Simulation summary

Q: What does r2SCAN meta-GGA give for rhombohedral Na2NbO6Ta (R3)?
A: The lowest optical phonon at the zone centre (negative if imaginary) is 140.8 cm⁻¹.

Task: estimate the DFT-LDA result for anatase-type SnO2 (I41/amd).
Answer: lowest optical phonon at the zone centre (negative if imaginary) 149.3 cm⁻¹

Task: estimate the r2SCAN meta-GGA result for 4H-germanium carbide (P63mc) (under biaxial strain of -1% in the (0001) plane).
Answer: lowest optical phonon at the zone centre (negative if imaginary) 119.2 cm⁻¹

Task: estimate the PET-OMat-S (machine-learned potential) result for rhombohedral CdSSeZn (R3m) (+1% (0001) biaxial strain, out-of-plane dimension fixed).
Answer: lowest optical phonon at the zone centre (negative if imaginary) 49.06 cm⁻¹

Task: estimate the DFT (PBEsol) result for orthorhombic AlAsInP (Pmm2) (applied [100]–[001] shear of +4.5%).
Answer: lowest optical phonon at the zone centre (negative if imaginary) 76.50 cm⁻¹

Q: What does DFT (PBE) give for tetragonal BaClF (P4/nmm) (lattice parameters set to PbFCl values)?
A: The lowest optical phonon at the zone centre (negative if imaginary) is 81.73 cm⁻¹.

Q: What does PET-OMat-S (machine-learned potential) give for CsCl-type CaTl (Pm-3m) (applied [001]–[110] shear of +3.38%)?
A: The lowest optical phonon at the zone centre (negative if imaginary) is 109.5 cm⁻¹.

Task: estimate the MACE-MPA-0+D3(BJ) (machine-learned potential) result for matlockite-type bismuth oxychloride (+4.5% strain applied along the [110] axis).
Answer: lowest optical phonon at the zone centre (negative if imaginary) 54.16 cm⁻¹